First-principles data

* W at the (10-11)[1-210] symmetric tilt grain boundary in hcp Ru, one solute atom per 0.66 nm²: DFT-PBEsol (remark: the same calculation in r2SCAN missed its lab check) segregation energy from a substitutional site in bulk Ru (negative if bound) (most stable site) -0.24 eV